Calculated properties

| formula | space group | expt. | functional | calculated band gap [eV] |
|---|---|---|---|---|
| Sb4TeSe5 | C2/m | - | evGW0 | 0.39 |
| kesterite Ag$_2$CdSnSe$_4$ | - | - | r2SCAN+rVV10 | 0.31 |
| copper tantalum platinum telluride Cu$_2$TaPtTe$_4$ | Fmm2, No. 42 | - | r2SCAN+rVV10 | 0.00 |
| Ca$_7$PbSe$_6$S$_2$ | P4/mmm, No. 123 | - | an optimally tuned hybrid with spin-orbit coupling | 1.95 |
| Mg$_3$ZnInGa$_7$Te$_{16}$ | P$\bar{4}$, No. 81 | - | HSE06 | 1.96 |
| Sr$_4$ThB$_{10}$C$_{10}$ | P4/m, No. 83 | - | PBEsol | 0.00 |
| RhAuIn2 | P21 | - | r²SCAN | 0.00 |
| GeSe$_2$ | P4$_2$/nmc, No. 137 | GeSe2 (amorphous): optical gap 2.2 eV (optical absorption) | HSE06 | 1.88 |
| Rb2Ba5F12 | R-3m | - | r2SCAN+rVV10 | 5.80 |
| brannerite-type CeTi$_2$O$_6$ | - | band gap 2.7 eV | PBE0 | 4.61 |
| gadolinium nickel oxide Gd$_2$Ni$_2$O$_7$ | Fd$\bar{3}$m, No. 227 | - | HSE06 | 1.65 |
| Hf$_6$O$_{11}$F$_2$ | P$\bar{1}$, No. 2 | - | r²SCAN | 4.74 |
| (N2O)(SO2F2)3 | P1 | - | HSE06 | 6.60 |
| ordered Mg$_{0.2}$Cd$_{0.8}$O | I4/mmm, No. 139 | - | r2SCAN+rVV10 | 0.38 |
| lanthanum yttrium gallium oxide La$_7$YGa$_8$O$_{24}$ | Pm, No. 6 | - | HSE06 | 5.46 |
| Ca$_4$Ag$_4$Bi$_4$Ge$_4$(OH)$_3$Se$_{14}$Cl | P$\bar{1}$, No. 2 | - | r2SCAN+rVV10 | 0.89 |